DFT (PBEsol) predicts that tetragonal AgPbTeF [P4/nmm, tetragonal] has a calculated bandgap energy of 0.81 eV.